Computed values

[Stillinger-Weber (force field)] trigonal Cd2Hg2SeTe3 (P3m1, trigonal): bulk modulus = 44 GPa
[DFT (PBEsol)] PtCo3Si4 (R3): bulk modulus = 234 GPa
[DFT (r2SCAN)] orthorhombic GeSi (Pnnm, orthorhombic): bulk modulus = 85 GPa
[DFT (PBEsol)] cubic BiIK2O6 (Fm-3m, cubic): bulk modulus = 115 GPa
[DFT-LDA] cubic GeRhV (F-43m, cubic): bulk modulus = 198 GPa
[MACE-MPA-0 (machine-learned potential)] hexagonal Ba2SiSnZn2 (P-6m2, hexagonal): bulk modulus = 39 GPa
[DFT (PBEsol)] monoclinic Ag2LiNaS4Sr2 (Cm, monoclinic): bulk modulus = 54 GPa
[PET-OMat-S (machine-learned potential)] W2SiP (P4mm): bulk modulus = 230 GPa
[hybrid DFT (HSE06)] tetragonal F5GaK2 (P4/mmm, tetragonal): bulk modulus = 25 GPa
[DFT (PBEsol)] tetragonal Al6NbRh4Ta (I4/mmm, tetragonal): bulk modulus = 189 GPa
[rVV10] tetragonal F4In2Sn (I4/mmm, tetragonal): bulk modulus = 29 GPa
[MACE-MPA-0 (machine-learned potential)] Sc2SeP (P63/mmc): bulk modulus = 84 GPa
[DFT (PBEsol)] orthorhombic HgMgTe2 (Pmn21, orthorhombic): bulk modulus = 38 GPa
[hybrid DFT (HSE06)] tetragonal InMnV (I4mm, tetragonal): bulk modulus = 170 GPa
[PET-OMat-S (machine-learned potential)] monoclinic Al6As4GaN3 (C2/m, monoclinic): bulk modulus = 76 GPa
[PET-OMat-S+D3(BJ) (machine-learned potential)] hexagonal BeCd2STe2 (P63mc, hexagonal): bulk modulus = 50 GPa